Formula & Space group & Theory & Remark & ΔE$_{f}$ [eV per atom] \\
\hline
AlCs$_{2}$F$_{6}$Na & Fm$\bar{3}$m & HSE06 & doubtful: it includes the strain energy of another functional's geometry & -3.27 \\
AsHfP & P4/nmm & RPA@r²SCAN & - & -0.85 \\
ZrTa2C2 & Immm & SG4 & - & -0.75 \\
K$_{2}$PbTe$_{4}$Ti & P2/m & SevenNet-0 (machine-learned potential) & - & -0.81 \\
Hf2SnS6 & C2/m & rVV10 & - & -1.26 \\
InLa$_{2}$SbTe$_{6}$ & Cm & HSE06+D3(BJ) & doubtful: it includes the strain energy of another functional's geometry & -0.90 \\
Mg2AlSi & Amm2 & PET-OMat-S (machine-learned potential) & - & -0.01 \\
ordered Sn$_{0.6}$Si$_{0.4}$ & R3m & PBEsol+D3 & doubtful: it includes the strain energy of another functional's geometry & 0.13 \\
ordered Mg$_{0.5}$Hg$_{0.5}$S$_{0.25}$Se$_{0.75}$ & P3m1 & PBEsol+D3(BJ) & doubtful: it includes the strain energy of another functional's geometry & -0.67 \\
Sc2TlO4F & C2/m & SevenNet-0 (machine-learned potential) & - & -2.56 \\
ordered Hf$_{0.5}$Zr$_{0.5}$In$_{0.5}$Ga$_{0.5}$ & P4mm & AM05+SOC & doubtful: it includes the strain energy of another functional's geometry & -0.43 \\
ordered In$_{0.25}$Ga$_{0.75}$Sb$_{0.75}$As$_{0.25}$ & Pm & PBEsol+D3(BJ) & doubtful: it includes the strain energy of another functional's geometry & -0.07 \\
LaNiSb & F$\bar{4}$3m & PBEsol & - & -0.87 \\
Mg$_{2}$RuZn & Imm2 & HSE06 & doubtful: it includes the strain energy of another functional's geometry & -0.09 \\
MgSiSe3 & R-3 & BLYP & - & -0.54 \\
CdN$_{2}$Zr & R$\bar{3}$m & HSE06 & doubtful: it includes the strain energy of another functional's geometry & -0.78 \\